Computed values

| crystal | space group | method | remark | energy of mixing from Sn2STe and Sn2SSe in the Pmn21 structure [meV/atom] |
|---|---|---|---|---|
| ordered SnS0.5Te0.25Se0.25 | Pm, No. 6 | DFT (LDA) | doubtful: it includes the strain energy of another functional's geometry | 6.665 |